Computed values

According to DFT-HSE06, Cs5Np2F12 (No. 12) has a calculated smallest valence-to-conduction band separation at the same k-point of 0.24 eV.
According to DFT-HSE06, Cd(HF2)2 (No. 70) has a calculated smallest valence-to-conduction band separation at the same k-point of 7.24 eV and a calculated Eg^SOC of 7.13 eV.
At the DFT-HSE06 level, Cs2TlPdF6 (No. 225) shows a calculated smallest valence-to-conduction band separation at the same k-point of 0.86 eV.
At the DFT-HSE06 level, AgBi(SeO4)2 (No. 82) shows a calculated smallest valence-to-conduction band separation at the same k-point of 3.87 eV, a calculated Eg^SOC of 2.85 eV and a calculated lowest direct bandgap including spin-orbit interaction of 2.87 eV.
At the DFT-HSE06 level, C14H12N2O2 (No. 7) shows a calculated smallest valence-to-conduction band separation at the same k-point of 3.20 eV and a calculated Eg^SOC of 2.94 eV.
According to DFT-HSE06, WO3 (No. 221) has a calculated smallest valence-to-conduction band separation at the same k-point of 2.81 eV, a calculated Eg^SOC of 1.52 eV and a calculated lowest direct bandgap including spin-orbit interaction of 2.52 eV. Measurements on WO3 (P21/c) find a smallest direct gap of 3.5 eV (direct optical gap, photoelectrochemical) and a band gap of 2.75 eV (crystalline).
At the DFT-HSE06 level, SrSnS2 (No. 14) shows a calculated smallest valence-to-conduction band separation at the same k-point of 2.01 eV, a calculated Eg^SOC of 1.82 eV and a calculated lowest direct bandgap including spin-orbit interaction of 1.95 eV.
According to r2SCAN+U, LiAgPuBr6 (No. 163) has a calculated smallest valence-to-conduction band separation at the same k-point of 0.71 eV and a calculated Eg^SOC of 0.86 eV.